[HSE06] monoclinic AsIn2Sb (space group Pm), P-on-Sb substitution (PSb) (site 3 of 3), on 1 of 6 sublattice sites (remark: doubtful: it includes the strain energy of another functional's geometry): substitution energy = -0.21 eV
[HSE06] orthorhombic Al4N5Sc (space group Immm): atomic volume = 8.9 Å³/atom
[vdW-DF3-opt2] orthorhombic BaO4Y2 (space group Cmcm): calculated largest energy gap near the Fermi level = 2.866 eV, calculated E_gap (HOMO-LUMO) = 2.866 eV
[PBEsol] chalcopyrite As2CdSn, Rh-on-Cd substitution (RhCd), on 1 of 8 sublattice sites: substitution energy = 0.49 eV
[r2SCAN] hexagonal AsN2PV4(11-20) (space group P-6m2), slab thickness = 6.0 Å: specific surface energy = 1.70 J m-2
[HSE06] monoclinic GeKLaS4 (space group P2_1), neutral Ge vacancy defect (VGe), 28-atom cell, chemical potentials of the pure elements: defect formation energy = 3.67 eV
[HISS+SOC] monoclinic AgLa2OP2(110) (space group C2/m), slab thickness = 4.0 Å (remark: doubtful: it includes the strain energy of another functional's geometry): specific surface energy = 0.80 J m-2
[PBEsol] orthorhombic Ba2GaSe(100) (space group Cmcm), slab thickness = 9.4 Å: N(E) within ~0.2 eV of EF = 0.709 states/eV per atom
[PBEsol] monoclinic CrI3Rb(100) (space group C2/m), slab thickness = 13.6 Å: total magnetic moment per atom = 0.80 μ_B/atom
[PBEsol+DMFT] TiCl2 (space group R3m): calculated electronic band gap = 0.58 eV
[r2SCAN+SOC] tetragonal Ga2LaSc2(100) (space group I4/mmm), slab thickness = 6.6 Å: N(E) within ~0.2 eV of EF = 1.307 states/eV per atom
[PBEsol] trigonal As2O6Ra(10-11) (space group P-31m), slab thickness = 10.4 Å (remark: doubtful: the cell isn't fully relaxed): specific surface energy = 0.56 J m-2
[PBEsol] AgBSe2, (110) film, thickness: approx. 8 Å, indexing: ordered cell: conduction band minimum below the vacuum level = 3.83 eV
[WC] Sr2Au4AlSn3 (space group P-4m2), neutral Sr vacancy, 30-atom cell, from the pure elements (remark: doubtful: it includes the strain energy of another functional's geometry): defect formation energy = 3.91 eV
[r2SCAN] tetragonal Cu2LaO4S2Sb2 (space group I4/mmm), neutral Sb vacancy defect (VSb), 44-atom cell, chemical potentials of the pure elements (remark: doubtful: it includes the strain energy of another functional's geometry): defect formation energy = 2.20 eV
[LDA] monoclinic FeNi4Pd(110) (space group C2/m), slab thickness = 9.6 Å: N(E) within ~0.2 eV of EF = 1.212 states/eV per atom, spin polarization near the Fermi level = -70.75 %, largest on-site spin moment = 2.939 Bohr magnetons
[LDA] orthorhombic BCr(100), slab thickness = 5.8 Å: E_vac − EF = 4.67 eV; vs experiment: BCr (Cmcm): work function = 3.03 eV (298 K)
[r2SCAN+SOC] cubic Al2CuPd (space group Fm-3m) (remark: doubtful: it includes the strain energy of another functional's geometry): formation energy from the elements = -0.57 eV/atom
[r2SCAN] ScZrRuGa (space group P4mm), neutral O interstitial, 32-atom cell: N(E) within ~0.4 eV of EF = 0.359 states/eV per atom
[HSE06] Y4SeS2 (space group R-3m), (10-11) surface, 10.0 Å film: calculated electronic band gap = 0.00 eV
[HSEsol] tetragonal VW8(110) (space group I4/mmm), slab thickness = 6.6 Å: N(E) within ~0.2 eV of EF = 0.692 states/eV per atom
[PBEsol] β′-MoO3, Rh-on-Mo substitution (RhMo) (site 2 of 2), on 1 of 8 sublattice sites: substitution energy = 7.55 eV
[HSE12] tetragonal GaHfPdRu (space group I-4m2): N(E) within ~0.4 eV of EF = 0.198 states/eV per atom
[r2SCAN] orthorhombic MgS (space group Pmmn), neutral S vacancy defect (VS) (site 1 of 2), 72-atom host supercell: average outward displacement of the defect's nearest neighbors = -0.222 Å, maximum change in position of a host atom = 0.232 Å